Calculated properties

With r²SCAN, we obtain for the (001) face of tetragonal SiO2 (silica) [P42/mnm] (rutile-structured slab of 16.0 Å, relaxed with 1×1 periodicity, cut between layers 1.33 Å apart, terminated by Si and O on both surfaces) (remark: may depend on the slab's thickness; may be a surface state) a depth of the highest filled level below the vacuum level of 6.85 eV.

Calculations on cleavage through a sheet of Se on N sites in the (10-10) plane of AlN [P63mc] (wurtzite structure, 1.62 Se per nm² or 1 per 4 primitive cells of the plane, neutral cell, cut between atomic planes 1.79 Å apart, with Al and N outermost on both sides, with Se on the relaxed surface after cleaving) with r²SCAN (remark: may depend on the slab's thickness; may be a surface state) yield a depth of the highest filled level below the vacuum level (of the face with Se) of 4.16 eV.